Compound & Symmetry & System & Functional & Result \\
\hline
HfNbV2O8 & C2/m & spins ferromagnetic & DFT-PBEsol & magnetic moment 0.25 Bohr magnetons per atom \\
I1 Mg1 Sc1 Se2 & I$\bar{4}$m2, #119 & - & DFT (LDA) & electron effective mass 0.59 mₑ \\